CO adsorbed on a free monolayer of WSe2, coverage 0.66 per nm², intact | r²SCAN+rVV10 | shortest nonbonded distance from C of the adsorbed species to Se of the substrate surface 3.60 Å | largest Δd(C-O) on adsorption 0.001 Å